W2S3Se, sheet, on the lattice of Ti2S3Se | PBEsol+SOC (remark: doubtful) | electron affinity: 4.3 eV
InNbS3, sheet | DFT (LDA) | lattice constant a: 3.714 Å | mean distance to the nearest neighbour: 2.382 Å | height between the outermost atoms: 6.226 Å | shortest distance from In to its first shell of neighbours: 2.486 Å | longest distance from In to its first shell of neighbours: 2.732 Å
Ba3O9Sn2Zr (P-3m1) | PBE0@PBE | calculated smallest direct gap: 5.622 eV
MnO2Zn (P3m1) | DFT-PBEsol | magnetic moment: 1.2 μB per atom
ordered Ga0.25Al0.75As (Pmm2) | DFT-HSE06 | calculated band gap: 0.0 eV; vs measured: Ga0.25Al0.75As (alloy, F-43m): band gap = 2.0 eV (300 K, indirect, Schottky barrier photoresponse)
Ag5Cl4F (I4/mmm) | rev-vdW-DF2 | calculated band gap: 0.3 eV
strontium stannate (SrSnO3) (Imma) | DFT-PBE | lattice constant a: 5.778 Å | lattice constant b: 8.138 Å | lattice constant c: 5.822 Å | density: 6.170 g/cm³ | mean distance to the nearest neighbour: 2.167 Å | shortest distance from Sn to its first shell of neighbours: 2.081 Å; vs measured: SrSnO3 (perovskite, Pnma): density = 6.434 g/cm³ (from unit-cell volume)
Sc7V (P-6m2) | DFT-PBEsol | density of states within about 0.2 eV of the Fermi level: 1.840 states/eV per atom | spin polarisation near the Fermi level: 12.05 % | largest spin moment on one atom: 1.277 μB
ordered NbAs0.25P0.75 (C2) | MACE-MPA-0 (machine-learned potential) | volume: 16 Å³ per atom
MgSnSiO5 (Amm2) | r2SCAN+SOC (remark: doubtful) | hole mass (harmonic mean over directions): 2.701 m_e
AlAsBN (P-6m2), +0.5% biaxial strain in the (0001) plane | PBE+D3 | electron effective mass: 0.25 electron masses
Y2ZnO4 (R3m) | DFT-PBE | lattice constant a: 3.658 Å | lattice constant c: 26.74 Å | density: 4.939 g/cm³ | mean distance to the nearest neighbour: 2.120 Å | shortest distance from Y to its first shell of neighbours: 2.114 Å | longest distance from Y to its first shell of neighbours: 2.376 Å